At the r2SCAN-D4//PBE0-D3(BJ) level, the gas-phase reaction GeCl3(dmae) → GeCl3 + dmae (dmae: 2-dimethylaminoethoxo) (remark: not checked against measurements) shows a bond dissociation enthalpy at 298 K of 320.5 kJ/mol.
At the PBEsol with a finer k-mesh on r2SCAN+rVV10 geometries level, a metal-ferroelectric-metal stack of (001)-oriented P4mm BaTiO3 and Pt(001) electrodes at zero bias (13 cation planes thick, ending in BaO, fcc Pt strained to fit the film, abrupt single-domain model) (remark: the same calculation in HSE06 missed its lab check) shows an electron barrier (interface that the polarization points away from) of 0.47 eV, an electron barrier (interface that the polarization points toward) of 0.88 eV, a hole barrier (interface that the polarization points away from) of 1.37 eV and a hole barrier (interface that the polarization points toward) of 0.96 eV.
According to scalar-relativistic LDA, an isolated pair of neutral Mg and Cl atoms (lowest electronic state found, head-on collision, by centre-of-mass energy) (remark: not checked against measurements) has a distance of closest approach (at 1000 eV) of 0.398 Å and a distance of closest approach (at 3000 eV) of 0.2413 Å.
At the r2SCAN + T-matrix and Boltzmann transport level, Mg on Sn's site in rutile SnO2 in P42/mnm (charge -2, no free-carrier scattering, 1e20 defects/cm³) (remark: this method missed its lab check on dopants that give free carriers; the defect's scattering is probably a little low) shows a mean phonon-defect scattering rate (1.5 THz) of 0.89 ns⁻¹, a mean phonon-defect scattering rate (2 THz) of 2.7 ns⁻¹, a mean phonon-defect scattering rate (3 THz) of 20 ns⁻¹, a mean phonon-defect scattering rate (4 THz) of 50 ns⁻¹, a mean phonon-defect scattering rate (6 THz) of 89 ns⁻¹ and a mean phonon-defect scattering rate (8 THz) of 78 ns⁻¹.
According to RPBE on r2SCAN+rVV10 geometries, one Ni atom on free-standing pristine monolayer 1T-TiS2 (remark: not checked against measurements) has a barrier to pass through the sheet from where it lands of 2.05 eV.
According to r2SCAN+rVV10, the reaction MoO2Cl* + H2 → MoHOCl(OH)* on non-crystalline HfO2 with 6.7 OH nm⁻², on which O-H* + MoO2Cl2 → O-MoO2Cl* + HCl has taken place (1.19 nm² supercell) (remark: not checked against measurements; one patch of a glass that a learned potential made) has a reaction energy (from the separated reactants to the adsorbed products) of 0.25 eV.
At the r2SCAN+rVV10 level, t-phase ZrO2 (P42/nmc) with 6.25% La (cation-site basis) and 1.56% compensating O vacancies (O-site basis) (film constrained in plane to the (001) net of the polar phase, biaxially strained by -2%, own lowest-energy orientation, alloy modeled by one Zr30La2O63 SQS) (remark: not checked against measurements) shows a mean optical permittivity of 5.03.
According to r2SCAN+rVV10, a shorted SrVO3(001)/BaTiO3(001)/SrVO3(001) MFM stack (tetragonal P4mm ferroelectric, VO2 electrode termination) (17 cation layers, BaO-terminated, cubic perovskite SrVO3 strained to match the film, abrupt interfaces, single domain) (remark: the same calculation in HSE06 missed its lab check; carriers spilled into the film in r2SCAN+rVV10, so barriers and fields reflect a pinned band edge, not the interface) has an electron barrier (interface that the polarization points away from) of 0.48 eV, an electron barrier (interface that the polarization points toward) of -0.14 eV, a hole barrier (interface that the polarization points away from) of 1.73 eV and a hole barrier (interface that the polarization points toward) of 2.35 eV.
According to HSE06 on r2SCAN geometries, an O atom (bonded to 2 In and 1 Ga; 3.93 Å from the defect) at interstitial H (charge +1; as a hydroxyl; nearest metals In at 2.6 Å, In at 2.6 Å, In at 2.9 Å, In at 3.2 Å and Ga at 3.4 Å) in amorphous In-Ga mixed oxide with a molar In-to-Ga ratio of 2:1 (remark: such values missed their lab check; a learned potential made the glass) has a quadrupole coupling C_Q of ¹⁷O of 3.64 MHz.
At the HSE06 on r2SCAN+rVV10 geometries level, sphalerite-type AlN with Mg and Ti occupying 4.17% and 4.17% of the cation sublattice, respectively (σ = 0, single SQS configuration, Al44Mg2Ti2N48) (remark: this method missed its lab check) shows a theoretical band gap (counting any defect levels) of 3.35 eV.
At the r2SCAN+rVV10 level, the hydroxylated (010) face of beta-Ga2O3, bearing 5.8 terminal and 5.8 bridging OH per square nanometer, onto which 4.4 HF per square nanometer have been adsorbed (1.37 nm² surface cell) shows a highest occupied level of the slab's upper half (relative to vacuum) of -6.99 eV and a lowest unoccupied level of the slab's upper half (relative to vacuum) of -3.48 eV.
At the ωB97M-V/SMD//B3LYP-D4 with no outer waters level, the aqueous conversion of [Co(C2H3O2)2(H2O)4] (octahedral, quartet, ligand bound by 2 carboxyl O) to [Co(C2H3O2)2(H2O)2] (octahedral, quartet, ligand bound by 4 carboxyl O) (balanced by liquid water; ligand, in any protonation state: acetate) (remark: not checked against measurements) shows a standard Gibbs energy change at 25 °C of -8.0 kJ/mol.